formula	space group	case	functional	remark	result
HfZrO4	Pc	Mg on Hf's site, net spin 1 μB at charge +1 and 0 μB at charge 0, in a metastable form at charge 0	HISS	the same atoms are lower as another defect	offset ΔQ of the potential energy curve minima for charge states +1 and 0 2.94 amu^½ Å; max. atomic displacement, +1/0 0.21 Å
gas-phase oxidative addition MoCp2 + SiH4 → MoH(SiH3)Cp2	-	-	PBE0-D3(BJ)//ωB97X-D3(BJ)	the same calculation in ωB97M-V missed its lab check on activation energies; part of the path wasn't followed, so the barrier may be higher	transition-state enthalpy at 298 K (relative to the separated reactants, triplet path) 29.5 kJ/mol
SrHfO3 (perovskite, 8 f.u.) with 1 Ga-for-Hf and 1 Ta-for-Hf substitutions	-	zero-stress geometry in P-1, lowest-energy atomic arrangement found, axes chosen so that a_pc ≤ b_pc ≤ c_pc	DFT (PBEsol)	not checked against measurements	lattice constant a 4.036 Å; unit-cell edge length b 4.039 Å; unit-cell dimension c 4.047 Å; cell volume divided by the number of formula units 65.97 Å3; average bond angle at anions shared by neighboring octahedra 158.8 degrees; max(abs(α − 90°), abs(β − 90°), abs(γ − 90°)) 0.2 degrees
tungsten	Im-3m, cubic	under [211] uniaxial tensile stress	DFT (r2SCAN)	-	energy relative to the unstrained structure at 15% tensile strain 289.0 meV/atom; energy relative to the unstrained structure at 16.2% tensile strain 325.0 meV/atom; energy relative to the unstrained structure at 17.5% tensile strain 361.4 meV/atom; energy relative to the unstrained structure at 18.8% tensile strain 396.7 meV/atom; energy relative to the unstrained structure at 20% tensile strain 429.2 meV/atom
elementary step Al(CH3)2* → Al(CH3)* + CH3* on θ-CuAl2(001) with Al termination	-	-	optB88-vdW//rev-vdW-DF2	the same calculation in rev-vdW-DF2 missed its lab check	E_TS − E_IS, with the adsorbed reactant as initial state 0.06 eV
native oxide of molybdenum, modeled as amorphous MoO3 with 4.1 OH per nm²	-	inhibitor layer of butanal (bound by butanal → C4H8O*), surface cell area 1.46 nm²	r2SCAN+rVV10	this method missed its lab check on layers' densities and losses; one patch of a glass that a learned potential made; some protons have moved; this layer may not form	ΔE per molecule added, θ = 0 → 0.7 nm⁻² -0.75 eV; ΔE per molecule added, θ = 0.7 → 1.4 nm⁻² -0.98 eV; ΔE per molecule added, θ = 1.4 → 2 nm⁻² -0.99 eV; ΔE per molecule added, θ = 2 → 2.7 nm⁻² -0.36 eV; ΔE per molecule added, θ = 2.7 → 3.4 nm⁻² -0.51 eV; ΔE per molecule added, θ = 3.4 → 4.1 nm⁻² -0.42 eV
BaAg5	P6/mmm, hexagonal	-	DFT (r2SCAN)	not checked against measurements	square of the intraband plasma energy along the a axis 14.9 eV²; square of the intraband plasma energy along the c axis 49.4 eV²
wurtzite AlN with Lu on 16.7% of the cation sites	-	(0001) film at +3% biaxial strain, one quasi-random Al40Lu8N48 cell, single domain	DFT (LDA)	not checked against measurements	piezoelectric modulus e33 2.84 C m⁻²; piezoelectric modulus e31 -0.66 C m⁻²; piezoelectric modulus e15 -0.15 C m⁻²; piezoelectric modulus e31,f of a laterally clamped film -2.30 C m⁻²
amorphous InGaZnO4	-	11 non-hydroxyl O atoms (those within 4 Å of the defect) at interstitial H (charge -1; as a hydroxyl; nearest metals Ga at 2.3 Å, In at 2.8 Å, In at 2.9 Å, In at 3.2 Å and In at 3.3 Å)	DFT (r2SCAN)	not checked against measurements; a learned potential made the glass; it may ionize in a larger cell; metals trap two of the electrons, and in HSE06 such forms are almost never as stable as charge +1; without the cell's charged background, about 0.2 eV higher per unit of positive charge	mean O 1s binding energy shift in the initial-state approximation, relative to the same atoms without the defect -0.23 eV
vacancy-compensated Mg-doped wurtzite Al0.67Sc0.33N (Mg on 6.25% of cation sites, vacancies on 2.08% of N sites)	-	single-domain, fully relaxed Al29Sc16Mg3N47 supercell, one special quasi-random structure	hybrid DFT (HSE06)	not checked against measurements	piezoelectric modulus e33 2.66 C m⁻²; piezoelectric modulus e31 -0.66 C m⁻²; piezoelectric modulus e15 -0.25 C m⁻²; piezoelectric modulus e31,f of a laterally clamped film -2.49 C m⁻²
a-InGaO (In:Ga = 1:5)	-	In atom (neighbours O at 2.14, 2.16, 2.18, 2.20 and 2.25 Å; nearest metal Ga at 2.96 Å; 2.13 Å from the defect) with the most spin in its sphere at an O vacancy (charge +1; the missing O was bonded to 1 In and 2 Ga; nearest metals Ga at 2.1 Å, In at 2.1 Å, Ga at 2.6 Å, Ga at 2.9 Å and Ga at 3.4 Å)	LAK on r2SCAN geometries	a learned potential made the glass; it may ionize in a larger cell; this form is never the stable one in HSE06	s-orbital spin population in the atom's PAW sphere 0.094 electrons; p-electron spin moment of the atom within its PAW sphere 0.040 electrons; n_d↑ − n_d↓ in the atom's PAW sphere 0.003 electrons
LaIr5	P6/mmm	r2SCAN structure	HSE06 + Boltzmann transport with a constant mean free path	not checked against measurements	Δρ_⊥/ρ_0 (orbital, averaged over three axes, Bλ = 100 T·nm) 3.0 %; Δρ_⊥/ρ_0 (orbital, averaged over three axes, Bλ = 1000 T·nm) 64 %; orbital magnetoresistance with field parallel to current (average of three axes, B times mean free path = 100 T nm) 1.4 %; orbital magnetoresistance with field parallel to current (average of three axes, B times mean free path = 1000 T nm) 24 %